TaLi2NaTe4 (No. 111); r²SCAN; formation enthalpy: -0.79 eV/atom
FeZn3S4 (No. 115); HSE; calculated smallest direct gap: 3.04 eV
IrBaSbF (No. 129); r²SCAN; atomic volume: 22.6 A^3/atom
NbLu2LiO6 (No. 31); r²SCAN; atomic volume: 12.8 A^3/atom
Lu5Os7Ge6 (Amm2); r²SCAN; magnetic moment per atom: 0.00 Bohr magnetons per atom
OsNiO4 (No. 65); r²SCAN; atomic volume: 10.2 A^3/atom
Rb2PdAu2(CN)4 (P-1); r2SCANh; calculated smallest direct gap: 3.16 eV; calculated energy gap including spin-orbit interaction: 2.93 eV; crystallographic density D_x: 4.66 g/cm^3; formation energy with respect to competing phases: 269 meV/atom
FeBO3 (No. 163); r²SCAN; calculated smallest direct gap: 1.81 eV
Be3Cu2Mg (No. 160); r²SCAN; formation enthalpy: -0.09 eV/atom
Pt4La3Ge4 (No. 115); r²SCAN; magnetic moment per atom: 0.00 Bohr magnetons per atom
InTlSi2Se6 (No. 43); r2SCAN+rVV10; atomic volume: 27.7 A^3/atom
MoLiRb2Cl6 (No. 187); r²SCAN; largest atom-resolved magnetic moment: 1.71 μB; magnetisation μ_0M: 0.00 T
half-Heusler ZnLiAs; r²SCAN; magnetic moment per atom: 0.00 Bohr magnetons per atom
Co4MnP (No. 63); r²SCAN; formation enthalpy: -0.21 eV/atom
Tl3Mg3Gd2 (No. 69); r²SCAN; largest atom-resolved magnetic moment: 7.31 μB; magnetisation μ_0M: 0.00 T; unsigned degree of spin polarisation at E_F: 0.0 %; min(E_non-FM) − E_FM: -37 meV per magnetic atom
TcKF6 (No. 148); r2SCAN+rVV10; crystallographic density D_x: 3.74 g/cm^3; formation energy with respect to competing phases: -43 meV/atom; cohesive energy: 4.24 eV/atom